r2SCAN predicts that a neutral missing Mg atom (V_Mg) in Mg2Ir2Al (space group #71) (30-atom cell) has a density of states within about 0.4 eV of the Fermi level of 0.412 states/eV per atom.